First-principles data

PET-OMAD-S+D3(BJ) (machine-learned potential) gives LuScH2Br4 (space group P-3m1) (2/2 superlattice) an incompressibility of 35 GPa.
GGA-PBEsol gives FeCoNi$_2$ (space group P4/mmm) a mean atomic volume of 11 Å³/atom.
r²SCAN predicts that K2ScInO4 (space group P-3m1) (1 + 1 superlattice) has a mean atomic volume of 14 Å³/atom.
PET-OMat-S (machine-learned potential) predicts that CsKTlGaPb$_2$ (space group Pm) (2/2 SL) has a mean atomic volume of 39 Å³/atom.
rMS-RPBEl gives Mo4AlRuN2 (space group P-6m2) (1 + 1 superlattice) (remark: doubtful: it includes the strain energy of another functional's geometry) a formation energy from the elements of -0.1 eV per atom.
BLYP predicts that Ti$_2$MoRu$_4$Ag (space group P4/mmm) (remark: doubtful: it includes the strain energy of another functional's geometry) has a formation energy from the elements of -0.2 eV per atom.
GGA-PBEsol gives ordered AlSiSb$_{0.5}$P$_{0.5}$ (space group Pm) (1/1 SL) a hole effective mass (harmonic mean over directions) of 0.254 mₑ.
LDA gives SrYLuH$_8$ (space group Pmmm) (1/1 SL) (remark: doubtful: it includes the strain energy of another functional's geometry) a formation energy from the elements of -0.5 eV per atom.